First-principles data

compound, symmetry, system, theory, remark, result
Si(110) with an adlayer of H, -, "band of the Ge-H stretch of GeH bonded to three Si (2 modes per cell) at the reacting site before the step H* + H* → H2(g) (at two top atoms that face each other across a trough (Ge-H and Ge-H)), 1.3 nm² cell", PBEsol, -, mean harmonic wavenumber weighted by IR intensity 2003 cm⁻¹
α-cristobalite SiO2(101) with 4.9 single silanols per nm², -, "band of the Zn-O stretch of O bonded to Hf and Zn (one mode per cell) at the reacting site after the step Zn-O-H* + Hf(NMe2)4 → Zn-O-Hf(NMe2)3* + HNMe2 (earlier: ZnMe2 binds at O-H and loses Me as CH4, then H2O replaces the grafted group's Me with OH, releasing CH4), 1.6 nm² cell", r2SCAN+rVV10, such values missed their lab check in r2SCAN+rVV10; the product may have lower forms, vibrational frequency in the harmonic approximation 454 cm⁻¹; harmonic wavenumber ν̃ of the deuterated analogue (D instead of H) 447 cm⁻¹
wurtzite ZnO, P63mc, "Mg on Zn's site next to interstitial Li, charge +1, Cs symmetry, local vibrational mode: the 2nd highest of 5", PBEsol at r2SCAN's lattice, "its lab check passed, but had no case like this; may lie within the host's longitudinal optical band", vibrational frequency in the harmonic approximation 574 cm⁻¹
Ir(111) with fcc-site O at one-quarter-monolayer coverage in a (2×2) arrangement, -, "band of the bend of IrH bonded to 9 Ir (the higher in wavenumber of 2 such; one mode per cell) at the reacting site after the step Pt(MeCp)Me3 → C9H15Pt* + H* (Pt(MeCp)Me3 dissociates at a C-H bond of the ring's methyl), 1.0 nm² cell", rev-vdW-DF2, such values missed their lab check in r2SCAN+rVV10; the product may have lower forms, vibrational frequency in the harmonic approximation 524 cm⁻¹
uncovered (0001) face of ruthenium, -, "band of the symmetric C-H stretch of CH3 bonded to C (one mode per cell) at the reacting site before the step Et* → CH2=CH2* + H* (earlier: Et is adsorbed alone), 1.0 nm² cell", PBEsol, such values missed their lab check in r2SCAN+rVV10, vibrational frequency in the harmonic approximation 2927 cm⁻¹
hafnon (HfSiO₄), -, "P_Si-B_Si complex, charge 0, Cs symmetry, local vibrational mode: the 3rd highest of 6, in a phonon gap", RPBE at r2SCAN's lattice, "its lab check passed, but had no case like this", vibrational frequency in the harmonic approximation 829 cm⁻¹
cubic BN, -, "Hᵢ-v_B complex, charge -2, C3v symmetry, local vibrational mode: the only one, mainly a stretch of N-H", r²SCAN, -, vibrational frequency in the harmonic approximation 2871 cm⁻¹; harmonic wavenumber with deuterium substituted for the hydrogen atom of the defect 2104 cm⁻¹; harmonic frequency ω with nitrogen-15 substituted for one nitrogen-14 atom at a distance of 1.05 Å from the defect's hydrogen 2865 cm⁻¹
uncovered (110) face of tungsten, -, "band of the antisymmetric C-H stretch of CH3 bonded to C (the lower in wavenumber of 2 such; 2 modes per cell) at the reacting site after the step Ru(dmbd)(CO)3 → Ru(dmbd)(CO)2* + CO* (dmbd = 2,3-dimethylbutadiene), 1.1 nm² cell", r2SCAN+rVV10, such values missed their lab check in r2SCAN+rVV10; the product may have lower forms, mean harmonic wavenumber weighted by IR intensity 3048 cm⁻¹; anharmonicity-corrected wavenumber (Morse model) 2920 cm⁻¹; harmonic wavenumber ν̃ of the deuterated analogue (D instead of H) 2252 cm⁻¹